Calculated properties

## Nb3Te2 (I4/mmm), (001) surface
r2SCAN+D4 results
electron work function: 3.86 eV

## Zr2Fe3Ge (10-12) surface (P63/mmc, no. 194)
DFT (r2SCAN) results
γ_surf: 2.22 J/m²

## V2FeB2 (P4/mbm, no. 127)
DFT (r2SCAN) results
largest atomic magnetic moment: 2.11 Bohr magnetons
saturation magnetic polarisation Js: 0.00 T
abs(P(EF)): 0.00 %
energy gain of the FM state over the most stable alternative spin configuration: -44 meV per magnetic atom

## Ag4SiO4 (P42/n, no. 86)
DFT (PBEsol) results
shear elastic modulus: 14 GPa
Young modulus: 39 GPa

## Mg4TiN4 (Cmcm, no. 63)
DFT (r2SCAN) results
shear elastic modulus: 62 GPa
Young modulus: 162 GPa

## SrHfN2 (P4/nmm)
r2SCAN+rVV10 results
volume: 16.5 Å^3/atom

## Na2Zn2O3 (P21/c, no. 14)
AMSET (on r2SCAN's bands) results
photodiode electron mobility μn: 43.3 cm²/(V s)
mobility μp of holes in the photodiode material: 5.1 cm²/(V s)

## ordered GeSe0.5S0.5 (P21/m, no. 11)
DFT (r2SCAN) results
volume: 23.2 Å^3/atom